DFT results

We ran HSE12 on the RhTi₂C(112̄0) surface (R3̄m) (film thickness 5.9 Å) (remark: doubtful: it includes the strain energy of another functional's geometry) and found that its surface energy is 2.5 J/m2. We ran BLYP on a (010) film of Ag3O4 (about 9 Å thick) and found that its work function is 6.0 eV.